cesium gold manganese bromide Cs2AuMnBr6 (I4/mmm), (100) surface, 3.9 Å film
functional: DFT-HSE06
maximum spin magnetic moment on a single atom: 4.052 μB

copper iron tin sulfide Cu2FeSnS4 (I-42m)
functional: DFT-PBEsol
remark: not the ground state; doubtful: the moment doesn't fit the electron count, so bands are partly filled on this k-mesh
DOS near E_F (about ±0.4 eV): 0.400 states/eV per atom
near-E_F spin polarization: -40.61 %
maximum spin magnetic moment on a single atom: 2.907 μB